First-principles data

vdW-DF gives MnFe2Pd2Ni7 (Pmm2) (+3% biaxial strain in the (001) plane) a mean density of states in a window of roughly ±0.4 eV centred on E_F of 0.833 states/eV per atom, a spin polarization near the Fermi level of -47.91 % and a maximum local spin moment of 3.503 μB.

r2SCAN+rVV10 gives LiCaBN2 (I-4m2) a computed direct band gap of 2.793 eV.

DFT (PBEsol) gives VWO5 (C2/c) a mean density of states in a window of roughly ±0.4 eV centred on E_F of 0.381 states/eV per atom.

SOGGA11-X gives C10H5F5Fe (P2_1/m) (at 2 GPa) a computed band gap of 7.1 eV.